We ran RPA@r2SCAN on Mg2Rh4AlSi (P4/mmm) and found that its enthalpy of mixing ΔH_mix from the Fm-3m end members MgRh2Si and MgRh2Al is -26.25 meV per atom.